Simulation summary

compound; space group; case; method; IP [eV]
Mg₃S₂Se; No. 71; (100) surface, t_film = 7.4 Å; DFT-r2SCAN; 5.41
Ca₂CuF₈; No. 12; (100) surface, t_film = 4.4 Å; DFT-r2SCAN; 6.99